{"compound": "a-SiO2/(Ba,Eu)Ox/a-HfO2 (Ba:Eu = 50:50 in the interlayer)", "method": "r2SCAN", "remark": "a learned potential made the glass", "Vt shift [V]": -0.929, "change in thickness on adding the layer [angstrom]": 2.97, "energy relative to the crystalline oxide, normalised per cation [eV]": -0.878}
{"compound": "a-SiO2/(Al,Mg)Ox/a-HfO2 (Al:Mg = 75:25 in the interlayer)", "method": "r2SCAN", "remark": "a learned potential made the glass", "Vt shift [V]": 0.029, "change in thickness on adding the layer [angstrom]": 1.82, "energy relative to the crystalline oxide, normalised per cation [eV]": 0.307}
{"compound": "a-SiO2/(Be,W)Ox/a-HfO2 (Be:W = 50:50 in the interlayer)", "method": "r2SCAN", "remark": "a learned potential made the glass", "Vt shift [V]": 0.001, "change in thickness on adding the layer [angstrom]": 2.77, "energy relative to the crystalline oxide, normalised per cation [eV]": 0.319}
{"compound": "amorphous SiO2/HfO2 with an oxide layer of Nb", "method": "r2SCAN", "remark": "a learned potential made the glass", "Vt shift [V]": -0.194, "change in thickness on adding the layer [angstrom]": 3.38, "energy relative to the crystalline oxide, normalised per cation [eV]": -0.007}
{"compound": "a-SiO2/(Al,Ta)Ox/a-HfO2 (Al:Ta = 50:50 in the interlayer)", "method": "r2SCAN", "remark": "a learned potential made the glass", "Vt shift [V]": 0.101, "change in thickness on adding the layer [angstrom]": 2.63, "energy relative to the crystalline oxide, normalised per cation [eV]": 0.337}
{"compound": "a-SiO2/(Eu,P)Ox/a-HfO2 (Eu:P = 75:25 in the interlayer)", "method": "r2SCAN", "remark": "a learned potential made the glass", "Vt shift [V]": -0.436, "change in thickness on adding the layer [angstrom]": 3.03, "energy relative to the crystalline oxide, normalised per cation [eV]": -0.512}
{"compound": "amorphous SiO2/HfO2 with an oxide layer of 75% Be and 25% La", "method": "r2SCAN", "remark": "a learned potential made the glass", "Vt shift [V]": -0.192, "change in thickness on adding the layer [angstrom]": 1.57, "energy relative to the crystalline oxide, normalised per cation [eV]": 0.172}
{"compound": "a-SiO2/(Dy,Al)Ox/a-HfO2 (Dy:Al = 75:25 in the interlayer)", "method": "r2SCAN", "remark": "a learned potential made the glass", "Vt shift [V]": -0.287, "change in thickness on adding the layer [angstrom]": 2.37, "energy relative to the crystalline oxide, normalised per cation [eV]": 0.004}
{"compound": "a-SiO2/(Ba,Cs)Ox/a-HfO2 (Ba:Cs = 50:50 in the interlayer)", "method": "r2SCAN", "remark": "a learned potential made the glass", "Vt shift [V]": -1.86, "change in thickness on adding the layer [angstrom]": 3.54, "energy relative to the crystalline oxide, normalised per cation [eV]": -1.50}
{"compound": "a-SiO2/(Al,Gd)Ox/a-HfO2 (Al:Gd = 75:25 in the interlayer)", "method": "r2SCAN", "remark": "a learned potential made the glass", "Vt shift [V]": -0.094, "change in thickness on adding the layer [angstrom]": 2.14, "energy relative to the crystalline oxide, normalised per cation [eV]": 0.272}
{"compound": "a-SiO2/(B,Mo)Ox/a-HfO2 (B:Mo = 50:50 in the interlayer)", "method": "r2SCAN", "remark": "a learned potential made the glass", "Vt shift [V]": -0.224, "change in thickness on adding the layer [angstrom]": 3.35, "energy relative to the crystalline oxide, normalised per cation [eV]": -0.076}